DFT results

According to ωB97M-V//ωB97X-D3(BJ), cleavage of free CH2FCHF2⁺ into CH2FCHF and F with the charge retained on the F fragment (parent molecule: 1,1,2-trifluoroethane) (remark: not checked against measurements) has an energy change on dissociation at 0 K of 11.13 eV.